DFT results

monoclinic Ti2Na2TeO8 (C2/m) | DFT-r2SCAN | calculated least direct gap 3.31 eV
trigonal GaGeTe (P-3m1) | DFT-HSE06 | calculated least direct gap 0.89 eV